According to r2SCAN ΔSCF on r2SCAN+rVV10 geometries, a surface Hf atom (bonded to 3 O, 4 F and H; 2.2 Å below the adsorbate-free surface's top heavy atom) beside intact adsorbed SiH3(NiPr2) on fluorinated (-111) surface of monoclinic HfO2 with 18.3 F atoms per nm² (adsorption density 0.76 nm⁻²) (remark: its lab check passed, but had no case like this; the surface is metastable, as it has a lower form; its calibration, in a metal, may not carry over; a bond of the surface opens; less sure, as electrons probably drifted into a level that the hole pulls down; less sure for a transition metal in a compound) has a Hf 4f7/2 BE (vs. E_vac of the adsorbate-free surface, one-point calibration to experiment) of 24.33 eV.